Simulation summary

With r2SCAN on HSE06 geometries, we obtain for niobium replacing aluminum (Nb_Al) in alpha-alumina (R-3c) (charge -1, spin 3/2, about C3 symmetry, nucleus: Al with 6 O at 1.79 to 2.01 Å, 3.24 Å from the atom with the most spin, mean of 3 alike) an e²qQ/h of ²⁷Al of -5.12 MHz and a spin density integrated over the atom's Voronoi cell of 0.006 electrons.
Calculations on the zirconium-titanium pair (Zr_Al–Ti_Al) in aluminum nitride (AlN) (charge +1, spin 1/2, about Cs symmetry, nucleus: Al with 4 N at 1.86 to 1.90 Å, 3.23 Å from the atom with the most spin, mean of 2 alike) with PBEsol on HSE06 geometries yield an e²qQ/h of ²⁷Al of -3.12 MHz and a spin density integrated over the atom's Voronoi cell of 0.007 electrons.